Computed values

compound & system & method & remark & reaction energy of the ligand's uptake [eV] \\
\hline
β-ZrF$_4$ (100) surface & reaction Zr(hfac)3* + F* + Hhfac(g) → Zr(hfac)4* + HF(g) at a top Zr atom (originally bonded to 6 F), simulation cell with a 1.54 nm² cross-section parallel to the surface & r2SCAN+rVV10 & not checked against measurements; a state may be metastable; crowded by its periodic images & 1.15 \\
fluorinated α-Al2O3(0001), with 10.2 F per nm² & reaction Al(HCOO)* + F* + HCOOH(g) → Al(HCOO)2* + HF(g) at a top Al atom (originally bonded to 3 F and 3 O), in a rebuilt form of the surface, 1.37 nm² cell & rev-vdW-DF2//r2SCAN+rVV10 & not checked against measurements; the starting site has a lower form; the surface has many rebuilt forms, and lower ones may exist & -0.53 \\
amorphous HfO2 with 6.7 F per nm² & reaction HfBr* + F* + SiBr4(g) → HfBr2* + SiFBr3(g) at a top Hf atom (originally bonded to 5 F and 1 O), 1.19 nm² cell & HSE06-D3(BJ)//r2SCAN+rVV10 & not checked against measurements; a state may be metastable; one patch of a glass that a learned potential made; the surface is metastable, as it has a lower form & -0.29 \\
5-coordinate surface site on α-AlF$_3$(01-12) & reaction Al(C2H5)* + F* + Zn(C2H5)2(g) → Al(C2H5)2* + ZnF(C2H5)(g) at a top Al atom (originally bonded to 5 F), simulation cell with a 1.92 nm² cross-section parallel to the surface & RPBE//r2SCAN+rVV10 & not checked against measurements; a state may be metastable & 1.83 \\